EuSn3 (P4/mmm); PET-OMat-S (machine-learned potential); volume per atom 27.4 Å³ per atom